Simulation summary

PdCuNiSn (space group Pmn21) by LDA => E_form -0.20 eV per atom
MgBaGe (space group F4̄3m) by r2SCAN => E_form -0.39 eV per atom
VZn₂AsO₇ (space group C2/m) by PBEsol => E_form -1.73 eV per atom
Sn₈AuPt (space group C222) by PBE => E_form -0.17 eV per atom
Mo₂Ta₂SeTe₇ (space group P3m1) by rev-vdW-DF2 => E_form -0.34 eV per atom
In3Te4 (space group Fd-3m) by PBE+D3 => E_form -0.25 eV per atom
Ni₃PtGe₂Si₂ (space group Pm) by PBEsol => E_form -0.51 eV per atom
CdSnO2 (space group P4mm) by MACE-MPA-0 (machine-learned potential) (remark: doubtful: it includes the strain energy of another functional's geometry) => E_form -1.11 eV per atom
nevskite (bismuth monoselenide) by PET-OMat-S (machine-learned potential) (remark: doubtful: it includes the strain energy of another functional's geometry) => E_form -0.30 eV per atom [measured: formation enthalpy -44 kJ/mol, or -0.228 eV/atom (298.15 K, solution calorimetry)]
SnHfS₂Se₂, sheet by PBE => E_form -0.88 eV per atom
In₄AuNi₇ (space group P2/m) by r2SCAN+rVV10 (remark: doubtful: it includes the strain energy of another functional's geometry) => E_form -0.08 eV per atom
Mo₃TiCN₃ (space group P3m1) by vdW-DF-cx => E_form -1.03 eV per atom
Pb₂ZrBaSe₇ (space group Imma) by SevenNet-l3i5 (machine-learned potential) => E_form -0.76 eV per atom
ZrAu₂PbSe₄ (space group Imm2) by MACE-MPA-0 (machine-learned potential) (remark: doubtful: it relaxed to a cell whose proportions differ from the given one's by over 8%) => E_form -0.41 eV per atom
GeSiO4 (space group Cc) by PBE => E_form -2.20 eV per atom
BiHgRb₂F₆ (space group Fm3̄m) by PET-MAD-S 1.6 (machine-learned potential) => E_form -2.38 eV per atom